First-principles data

HCl + SiH2(SiH3)2 → SiH2Cl(SiH3) + SiH4 (in water) (1 molar in pure water, molecules treated as undissociated, explicit solvent omitted) was studied in PBE0-D3(BJ)/SMD//B3LYP-D4 (remark: checked against only a few measurements), where its free energy of reaction ΔG_r (T = 25 °C) equals -67.8 kJ mol⁻¹.

the aqueous reaction H3PO4 + Al(OH)2(OAl(OH)2(H2O))(H2O) → P(O)(OH)2(OAl(OH)2(H2O)) + Al(OH)3(H2O) (undissociated molecules at 1 mol/L in pure water, no explicit solvent) was studied in r2SCAN-D4/SMD//B3LYP-D4 (remark: checked against only a few measurements), where its free energy of reaction ΔG_r (T = 25 °C) equals 3.4 kJ mol⁻¹.

the aqueous reaction H2O2 + H14Si9 (SMILES [SiH2]1[SiH]2[SiH2][SiH]3[SiH2][SiH]1[SiH2][SiH]3[SiH2]2) → H2O + H14OSi9 (SMILES O1[SiH]2[SiH2][SiH]3[SiH2][SiH]1[SiH2][SiH]([SiH2]2)[SiH2]3) (1 molar in pure water, molecules treated as undissociated, explicit solvent omitted) was studied in r2SCAN-D4/SMD//B3LYP-D4 (remark: checked against only a few measurements), where its free energy of reaction ΔG_r (T = 25 °C) equals -460.6 kJ mol⁻¹.

Within LC-ωPBE-D3(BJ)/SMD//B3LYP-D4, the formation of SiF(OH)3 and Al(OH)3(H2O) from HF and Si(OH)3(OAl(OH)2(H2O)) in an aqueous medium (1 molar in pure water, molecules treated as undissociated, explicit solvent omitted) (remark: checked against only a few measurements; the continuum hydrates HF too weakly) is found to have a free energy of reaction ΔG_r (T = 25 °C) of -15.2 kJ mol⁻¹.

Within ωB97M-V/SMD//B3LYP-D4, the aqueous reaction Si(NH2)2(NHSiH3)2 + H3PO4 → NH3 + Si(NH2)(NHSiH3)2(OP(O)(OH)2) (undissociated molecules at 1 mol/L in pure water, no explicit solvent) (remark: checked against only a few measurements) is found to have a free energy of reaction ΔG_r (T = 25 °C) of -69.9 kJ mol⁻¹ and a Δ_rE (electronic) of -87.6 kJ mol⁻¹.

the aqueous reaction CH3C(O)OOH + SiF(SiH3)3 → CH3COOH + SiF(SiH3)2(OSiH3) (undissociated molecules at 1 mol/L in pure water, no explicit solvent) was studied in r2SCAN-D4/SMD//B3LYP-D4 (remark: checked against only a few measurements), where its free energy of reaction ΔG_r (T = 25 °C) equals -498.6 kJ mol⁻¹.

HF + Si(OH)(GeH3)2(SiH3) → SiF(OH)(GeH3)2 + SiH4 (in water) (1 molar in pure water, molecules treated as undissociated, explicit solvent omitted) was studied in LC-ωPBE-D3(BJ)/SMD//B3LYP-D4 (remark: checked against only a few measurements; the continuum hydrates HF too weakly), where its free energy of reaction ΔG_r (T = 25 °C) equals -119.7 kJ mol⁻¹.

HBr + InCl2(NH2)(H2O) → NH3 + InBrCl2(H2O) (in water) (1 molar in pure water, molecules treated as undissociated, explicit solvent omitted) was studied in PBE0-D3(BJ)/SMD//B3LYP-D4 (remark: checked against only a few measurements), where its free energy of reaction ΔG_r (T = 25 °C) equals -53.5 kJ mol⁻¹.

Within PBE0-D3(BJ)/SMD//B3LYP-D4, HF + Zr(OH)3(NHZrF3) → ZrF4 + Zr(OH)3(NH2) (in water) (1 molar in pure water, molecules treated as undissociated, explicit solvent omitted) (remark: checked against only a few measurements; the continuum hydrates HF too weakly) is found to have a free energy of reaction ΔG_r (T = 25 °C) of -102.2 kJ mol⁻¹.

SiF3(CH3) + H2O → CH4 + SiF3(OH) (in water) (1 molar in pure water, molecules treated as undissociated, explicit solvent omitted) was studied in r2SCAN-D4/SMD//B3LYP-D4 (remark: checked against only a few measurements), where its free energy of reaction ΔG_r (T = 25 °C) equals -86.6 kJ mol⁻¹.

Within PBE0-D3(BJ)/SMD//B3LYP-D4, the aqueous reaction HF + H3FO6Si4 (SMILES F[Si]12O[SiH]3O[SiH](O[SiH](O3)O1)O2) → H4F2O6Si4 (SMILES O[SiH]1O[SiH]2O[SiH](O1)O[Si](F)(F)O2) (1 molar in pure water, molecules treated as undissociated, explicit solvent omitted) (remark: checked against only a few measurements; the continuum hydrates HF too weakly) is found to have a free energy of reaction ΔG_r (T = 25 °C) of -82.3 kJ mol⁻¹.

SiH2F2 + H2O → SiHF2(OH) + H2 (in water) (1 molar in pure water, molecules treated as undissociated, explicit solvent omitted) was studied in DLPNO-CCSD(T)/CBS//B3LYP-D4 plus ωB97M-V/SMD solvation (remark: checked against only a few measurements), where its free energy of reaction ΔG_r (T = 25 °C) equals -95.5 kJ mol⁻¹.